DFT results

| compound | case | theory | remark | average bond length of 2-fold coordinated O at the negative polar surface [angstrom] | mean Bader charge qB of oxygen with 2 cation neighbours at the negatively polarised face [e] | average bond length of 3-fold coordinated O at the negative polar surface [angstrom] | mean Bader charge qB of oxygen with 3 cation neighbours at the negatively polarised face [e] | average bond length of 4-fold coordinated O at the negative polar surface [angstrom] | mean Bader charge qB of oxygen with 4 cation neighbours at the negatively polarised face [e] |
|---|---|---|---|---|---|---|---|---|---|
| a free-standing (111) film of 10 cation layers cut from polar orthorhombic (Pca21) ZrO2 | polar axis c, with 1 × (OH⁻ added on the positive face and H⁺ added on the negative face) per 46 Å² cell | r2SCAN+rVV10 | not checked against measurements | 2.01 | -1.28 | 2.16 | -1.34 | 2.19 | -1.34 |